Calculated properties

Task: estimate the GGA-PBEsol result for the (010) facet of MoPt2-type VPt2 (7.6 Å thick film) (remark: doubtful: it includes the strain energy of another functional's geometry).
Answer: surface energy 3.04 J/m^2

Q: What does EAM (force field) give for the (010) facet of Al3 Cu1 (C2/m) (7.0 Å thick film)?
A: The surface energy is 1.27 J/m^2.

Task: estimate the PET-OMat-S+D3(BJ) (machine-learned potential) result for epsilon-InSe.
Answer: volume per atom 29.3 Å³/atom

Task: estimate the r²SCAN result for Ge2 Ir1 Ni1 Pd2 (P4/nmm).
Answer: N(E) within ~0.4 eV of EF 0.403 states/eV per atom

Q: What does r²SCAN give for the (001) surface of β-FeB (Pnma) (4.0 Å film)?
A: The workfunction is 4.68 eV.
In the lab, FeB (Pnma) shows a work function of 3.6 eV.

Task: estimate the GGA-PBE result for Ge substituting for Sb (next to 4 In) in In4AlN2Sb3 (Cm) (1 in 9).
Answer: N(E) within ~0.4 eV of EF 0.261 states/eV per atom

Task: estimate the r²SCAN0 result for SrCaTi2O6 (Fm-3m).
Answer: calculated band gap Eg 4.49 eV

Task: estimate the r²SCAN result for La substituting for Sr in SrSi2 (P4132) (1 in 16).
Answer: ΔE_sub -0.15 eV

Task: estimate the DFT-LDA result for the (100) surface of NbAs2 (C2/m) (8.1 Å film).
Answer: average distance from each atom to its closest neighbor 2.597 angstrom, vertical distance between the film's topmost and bottommost nuclei 6.323 angstrom and minimum distance between any two atoms 2.550 angstrom

Q: What does GGA-PBEsol give for the (001) facet of Co3 Cu2 (C2/m) (7.9 Å thick film)?
A: The magnetization M is 0.97 μB/atom.

Task: estimate the GGA-PBEsol result for the (101) facet of tetragonal WSi2 (I4/mmm) (11.9 Å thick film).
Answer: surface energy 2.43 J/m^2

Q: What does GGA-PBE give for C1 Mo1 N1 Ta1 (P3m1)?
A: The unit-cell parameter a is 2.935 angstrom, the c-axis lattice parameter is 5.786 angstrom, the ρ is 11.66 g/cc, the average distance from each atom to its closest neighbor is 2.199 angstrom and the minimum distance between any two atoms is 2.184 angstrom.

Q: What does HSE give for ordered Ta1.5Nb0.5O5 (Pm) (remark: doubtful: it includes the strain energy of another functional's geometry)?
A: The mixing enthalpy with respect to Pmmn Ta2O5 and Pmmn Nb2O5 is 1.218 meV per atom.

Task: estimate the GGA-PBE result for ordered Cd0.5Zn0.5Te (P3m1).
Answer: formation energy -0.43 eV/atom

Q: What does GGA-PBE give for the (100) facet of Ge2 Si2 Ta1 W1 (C2/m) (8.2 Å thick film)?
A: The average distance from each atom to its closest neighbor is 2.609 angstrom, the vertical distance between the film's topmost and bottommost nuclei is 6.951 angstrom and the minimum distance between any two atoms is 2.524 angstrom.

Task: estimate the GGA-PBEsol result for the (10-10) facet of N3 Ti2 Zr1 (P-3m1) (5.3 Å thick film).
Answer: average distance from each atom to its closest neighbor 1.944 angstrom, vertical distance between the film's topmost and bottommost nuclei 4.148 angstrom and minimum distance between any two atoms 1.905 angstrom

Q: What does optB88-vdW give for a neutral Ti vacancy in TiPt2Se6 (P-3m1) (36-atom cell, from the pure elements) (remark: doubtful: it includes the strain energy of another functional's geometry)?
A: The formation energy E_f is 4.49 eV.

Task: estimate the GGA-PBEsol result for the (11-20) facet of Al1 O3 Y1 (R-3c) (10.5 Å thick film).
Answer: average distance from each atom to its closest neighbor 1.933 angstrom, vertical distance between the film's topmost and bottommost nuclei 9.773 angstrom and minimum distance between any two atoms 1.818 angstrom

Task: estimate the SevenNet-0 (machine-learned potential) result for ordered In0.5Ga0.5Sb (P3m1).
Answer: B0 36 GPa

Q: What does r²SCAN+rVV10 give for a neutral platinum-site vacancy (V_Pt) in Al3 Ni1 Pt1 (Cm) (biaxially strained by -0.5% in the (11-20) plane, supercell of 30 atoms, pure-element chemical potentials)?
A: The formation energy E_f is 3.36 eV.

Q: What does r²SCAN give for the (001) facet of Co3 Ni2 (C2/m) (3.9 Å thick film)?
A: The workfunction is 4.25 eV.

Task: estimate the r²SCAN result for the (110) facet of ordered Ba0.1Sr0.1Ca0.8 (P4/m) (6.2 Å thick film) (remark: doubtful).
Answer: N(E) within ~0.2 eV of EF 1.291 states/eV per atom

Task: estimate the r²SCAN result for YIn3O6 (Pm).
Answer: ρ 6.995 g/cc, average distance from each atom to its closest neighbor 2.175 angstrom, unit-cell parameter a 8.870 angstrom, b-axis length 3.279 angstrom, c-axis lattice parameter 9.081 angstrom and lattice parameter β (conventional cell) 107.9 °

Task: estimate the DFT-LDA result for a magnesium atom occupying a gallium lattice site (Mg_Ga) in As1 Ga1 In2 Sb2 (Cm) (on 1 of 6 sublattice sites).
Answer: calculated occupied-unoccupied gap 0.000 eV

Q: What does PET-OMat-S (machine-learned potential) give for the neutral lithium interstitial (Li_i) in ordered Ga0.75Al0.25N (P3m1) (biaxially strained by +3% in the (0001) plane, supercell of 32 atoms, pure-element chemical potentials)?
A: The formation energy E_f is 1.36 eV.

Task: estimate the r²SCAN+D3(BJ) result for a sheet of NdOI (P4/nmm) (1 layer).
Answer: largest atomic spin magnetic moment 2.674 Bohr magnetons

Q: What does SevenNet-l3i5 (machine-learned potential) give for CdHfO3 (C2/m)?
A: The volume per atom is 14.2 Å³/atom.

Task: estimate the GGA-PBEsol result for C3 N3 Nb2 Ti4 (Pm).
Answer: volume per atom 10.0 Å³/atom

Task: estimate the DFT-LDA result for an iron atom occupying a platinum lattice site (Fe_Pt) (site 2 of 3) in Pt3 S5 Se1 (P3m1) (Fe doping level: 16.7%).
Answer: N(E) within ~0.4 eV of EF 0.318 states/eV per atom, spin polarisation in the vicinity of the Fermi level -43.29 %, net μ_spin per cell 1.4 Bohr magnetons and largest atomic spin magnetic moment 1.341 Bohr magnetons

Task: estimate the optB88-vdW result for the (100) facet of Co1 Ni1 Si4 (C2/m) (6.2 Å thick film) (remark: doubtful).
Answer: N(E) within ~0.2 eV of EF 0.233 states/eV per atom

Task: estimate the GGA-PBEsol result for Al1 In1 N5 Y3 (Imm2).
Answer: formation energy -1.21 eV/atom

Task: estimate the DFT-LDA result for the (110) surface of CoNiGeSi (P4mm) (8.9 Å film).
Answer: average distance from each atom to its closest neighbor 2.298 angstrom, vertical distance between the film's topmost and bottommost nuclei 6.768 angstrom and minimum distance between any two atoms 2.206 angstrom